DFT results

BiInSe3 (R3m) / r2SCAN+rVV10 / volume per atom: 27.2 Å3/atom
Ni2F5 (C2/c) / r2SCAN+U / volume per atom: 11.2 Å3/atom